When CsNaS [P6<sub>3</sub>/mmc] is calculated with DSH, the calculated energy band gap is 4.23 eV.
When ordered Ba<sub>0.5</sub>Sr<sub>0.5</sub>Ag<sub>2</sub>GeSi [Amm2] is calculated with DFT (PBEsol), the v<sub>L</sub> (polycrystal) is 4.359 km s⁻¹, the polycrystalline transverse sound velocity is 2.439 km s⁻¹ and the Debye temperature from elastic constants is 293.7 K.
We ran GFN1-xTB (tight binding) on Nb<sub>7</sub>Pt [P4/mmm] and found that its minimum optical phonon frequency ω<sub>min</sub> at the Γ point (imaginary modes negative) is 32.82 cm⁻¹.
When Si<sub>2</sub>Te [Cmcm] (under 4 GPa) is calculated with r2SCAN+rVV10, the unit cell dimension a is 3.895 Å, the lattice constant b is 19.38 Å, the c lattice constant is 3.789 Å, the density is 4.269 g/cm^3, the average distance from each atom to its closest neighbor is 2.388 Å and the shortest Te–neighbor distance in the first coordination shell is 2.505 Å.
We ran r2SCAN meta-GGA on Zr<sub>2</sub>N<sub>2</sub>Te [P6<sub>3</sub>/mmc] (+1% equibiaxial strain in (0001)) and found that its strain perpendicular to the (0001) plane is -0.750 %.
When thallium hexafluoroarsenate (TlAsF<sub>6</sub>) [R-3] is calculated with DFT (PBEsol) (remark: without LO-TO splitting), the highest phonon wavenumber at q = 0 (without LO–TO splitting) is 642 cm⁻¹.
When Ba<sub>3</sub>CaBiTe<sub>2</sub>Br [Immm] is calculated with PET-OMat-S (machine-learned potential) (remark: doubtful: the cell and its end members may not have kept one structure), the ΔE<sub>mix</sub> vs. I4/mmm Ba<sub>4</sub>BiTe<sub>2</sub>Br and I4/mmm Ca<sub>4</sub>BiTe<sub>2</sub>Br is 34.53 meV atom⁻¹.
When Ba<sub>2</sub>SrZn [P4mm] is calculated with LDA (VWN), the density of states N(E) averaged over approximately E<sub>F</sub> ± 0.2 eV is 1.256 states/eV per atom and the mean Fermi speed is 3.061 10⁵ m/s.
When ordered Sc<sub>0.5</sub>Al<sub>0.5</sub>N [R-3m] (under 7.5 GPa) is calculated with GAM, the calculated lowest direct bandgap is 2.390 eV.
We ran HSE06 hybrid DFT on Cs<sub>2</sub>Al<sub>2</sub>P<sub>2</sub>S [C2/m] (under biaxial strain of +2% in the (001) plane, other dimensions fixed) and found that its calculated lowest direct bandgap is 2.792 eV, its energy difference ΔE with respect to the unstrained lattice is 5.971 meV atom⁻¹ and its ⟨σ<sub>∥</sub>⟩ (tension positive) is 1.625 GPa.
When BaHfIrAl [F-43m] is calculated with r2SCAN meta-GGA (remark: doubtful), the formation energy is 0.06 eV per atom.
When MgScZnNi [F-43m] is calculated with r2SCAN meta-GGA, the density of states N(E) averaged over approximately E<sub>F</sub> ± 0.2 eV is 0.594 states/eV per atom, the mean Fermi speed is 5.386 10⁵ m/s, the polarization-averaged intraband plasma energy is 5.488 eV and the direction-averaged ρλ is 9.405 10⁻¹⁶ Ω m².
We ran MS-B86bl on CaVO<sub>2</sub> [R-3m] (remark: not the ground state) and found that its maximum local spin moment is 2.585 Bohr magnetons.
When TiPtCu<sub>4</sub> [F-43m] is calculated with r2SCAN meta-GGA, the formation energy is -0.30 eV per atom.
We ran DFT (PBEsol) on MgSc2Ag [Fm-3m] and found that its formation energy is -0.13 eV per atom.
When WMoSn [I4/mmm] is calculated with r2SCAN meta-GGA, the unit cell dimension a is 3.196 Å, the c lattice constant is 21.94 Å, the density is 11.81 g/cm^3, the average distance from each atom to its closest neighbor is 2.737 Å, the shortest Sn–neighbor distance in the first coordination shell is 2.854 Å and the longest Sn–X distance (X = first-shell neighbor) is 3.237 Å.
We ran HSE06 hybrid DFT on Pb<sub>2</sub>ZrTaO<sub>6</sub> [R3m] and found that its formation energy is -2.25 eV per atom.
We ran DFT (PBEsol) on Sr4SbBiO [I4mm] and found that its stiffness matrix element C13 is 22.07 GPa, its stiffness matrix element C33 is 59.34 GPa, its stiffness matrix element C44 is 23.22 GPa, its Voigt-Reuss-Hill Poisson ratio ν<sub>VRH</sub> is 0.228, its v<sub>L</sub> (polycrystal) is 3.723 km s⁻¹ and its polycrystalline transverse sound velocity is 2.211 km s⁻¹.
We ran LDA (VWN) on Ni<sub>3</sub>Zn [Pm-3m] and found that its net spin moment is 0.28 Bohr magnetons per atom.
We ran DFT (PBEsol) on RuAuZnSn [F-43m] (remark: doubtful: differences from other cells or methods may come from unequal k-meshes, smearings or other settings; without LO-TO splitting) and found that its highest phonon wavenumber at q = 0 (without LO–TO splitting) is 166 cm⁻¹.
When ordered BiSbS<sub>1.5</sub>Se<sub>1.5</sub> [R3m] is calculated with DD-RSH-CAM, the calculated lowest direct bandgap is 0.781 eV.
When ordered Ga<sub>0.75</sub>Al<sub>0.25</sub>P<sub>0.5</sub>As<sub>0.5</sub> [Pmm2] (under 1 GPa) is calculated with AM05, the volume is 21.2 Å³/atom.
When In<sub>3</sub>Ga<sub>3</sub>SbAs<sub>5</sub> [Pmm2] is calculated with DFT-LDA (remark: doubtful: it includes the strain energy of another functional's geometry), the formation energy is -0.20 eV per atom.
We ran PET-OMat-S (machine-learned potential) on CaSnSSe [Pmm2] and found that its volume is 26.1 Å³/atom.
When RhPdO2 [R-3m] (-3% uniaxial strain along [11-20], other dimensions held) is calculated with HSE06 hybrid DFT, the density of states N(E) averaged over approximately E<sub>F</sub> ± 0.2 eV is 0.086 states/eV per atom, the energy difference ΔE with respect to the unstrained lattice is 9.674 meV atom⁻¹ and the uniaxial stress (tension positive) is -8.847 GPa.
We ran LAK on Y<sub>4</sub>Zr<sub>3</sub>TaAs<sub>4</sub> [C2/m] (remark: doubtful: it includes the strain energy of another functional's geometry) and found that its formation energy is -0.94 eV per atom.
We ran OFR2 on TaW<sub>2</sub>Si<sub>6</sub> [C222] (remark: doubtful: it includes the strain energy of another functional's geometry) and found that its formation energy is -0.30 eV per atom.
We ran r2SCAN meta-GGA on V<sub>4</sub>Ru<sub>6</sub>ZnIn [I4/mmm] (remark: doubtful: the k-mesh, or the interpolation on it, may be too coarse) and found that its unit cell dimension a is 4.247 Å and its c lattice constant is 18.51 Å.
When CuAlSn [F-43m] is calculated with r2SCAN meta-GGA, the density is 6.247 g/cm^3, the average distance from each atom to its closest neighbor is 2.624 Å, the unit cell dimension a is 6.059 Å and the mean Cu-site bond distance (CN = 8) is 2.624 Å.
We ran HISS on ordered Al<sub>0.25</sub>In<sub>0.75</sub>O [Amm2] and found that its volume is 16.4 Å³/atom.
When Li<sub>2</sub>BaSe<sub>2</sub> [P-3m1] (in the unit cell of Li<sub>2</sub>BaS<sub>2</sub>) is calculated with WC, the calculated energy band gap is 2.32 eV.
When ordered PbSe<sub>0.8</sub>Te<sub>0.2</sub> [R-3m] is calculated with PET-MAD-S 1.6 (machine-learned potential), the volume is 30.7 Å³/atom.